Calculated properties

compound; case; method; remark; ETS − E(separated reactants) [eV]; transition-state energy relative to the adsorbed state [eV]
a-SiO2 (4.1 OH/nm²); "reaction [C2H3O2]* + Zr(NMe2)4 → NMe2* + [C2H3O2]Zr(NMe2)3 (Zr(NMe2)4 = tetrakis(dimethylamido)zirconium) at a full inhibitor layer of acetic acid (bound by AcOH + OH* → C2H3O2* + H2O; 3.4 per nm²), A = 1.45 nm² per cell"; optB88-vdW//r²SCAN+rVV10; "not checked against measurements; from a constrained structure, not a true saddle; one patch of a glass that a learned potential made; the slab has a lower form"; -1.03; 0.27